Calculations on Ni-diopside (CaNiSi2O6) (under uniaxial strain of -1% in the [001] direction) with PBE+U yield a theoretical VBM–CBM gap of 4.5 eV.
Calculations on K2Sb2Al2O7 (space group P-3m1, #164) (shear strain of +1.2% between the [1-100] and [0001] directions) with HSE06@PBE yield a theoretical VBM–CBM gap of 4.5 eV.
Calculations on Ti3NbN4 (space group I4/mmm, #139) (ε_biax = +1% in the (110) plane, all other strains zero) with GGA-PBEsol yield a theoretical VBM–CBM gap of 0.0 eV.
With GGA-PBEsol, we obtain for ordered Zr0.5Ti2.5N2O3 (space group Cm, #8) ((001) plane strained biaxially by +0.5%) a theoretical VBM–CBM gap of 1.6 eV.
Calculations on Ba2LaSbO6 (space group Fm-3m, #225) with GGA-PBE yield a theoretical VBM–CBM gap of 3.9 eV.
With HSE06, we obtain for ordered W0.5Mo0.5Se0.5Te1.5 (space group P3m1, #156) a theoretical VBM–CBM gap of 1.1 eV.
With SCAN, we obtain for Eu2AgCuAs2 (space group P-6m2) (on the lattice of Eu2AgCuP2) a theoretical VBM–CBM gap of 0.0 eV.
With HSE06@PBE, we obtain for ordered WSe0.5Te1.5 (space group P-3m1, #164) (under 4 GPa pressure) (remark: doubtful: the step to a band edge, which was taken from another method's bands, may not hold here) a theoretical VBM–CBM gap of 0.7 eV.
Calculations on ordered In0.5Ga0.5P0.75As0.25 (space group R3m, #160) ((0001) plane strained biaxially by +3%) with HSE06 yield a theoretical VBM–CBM gap of 0.8 eV.
With PBE0@PBE, we obtain for W3MoO12 (space group Pmm2) a theoretical VBM–CBM gap of 2.6 eV.
With GFN1-xTB (tight binding), we obtain for ordered AgI0.5Br0.5 (space group P4/mmm, #123) a theoretical VBM–CBM gap of 1.4 eV.
With GGA-PBEsol, we obtain for SiCO4 (space group C2221) (-3.6% uniaxial strain along [001]) a theoretical VBM–CBM gap of 6.5 eV.